Simulation summary

Sc2SeSi(001) slab (space group Cmcm), film thickness 7.4 Å
functional: DFT-HSE06
calculated bandgap energy: 0.00 eV

Ge2Hf2Ta (space group P4/mbm)
functional: optB86b-vdW
calculated bandgap energy: 0.00 eV